## Ba2AuCu (Fm-3m)
AM05 results
remark: doubtful
average Fermi velocity: 4.635 10⁵ m/s